- rhombohedral MoSTe (space group R3m), 2D sheet, 1-layer slab: DFT (LDA) (remark: doubtful) E_vac − E_CBM 5.14 eV